crystal & space group & functional & density of states at the Fermi level with spin-orbit coupling [per eV per atom] \\
\hline
Y2NbIr4Ge3 & P-4m2 & r2SCAN meta-GGA & 0.52 \\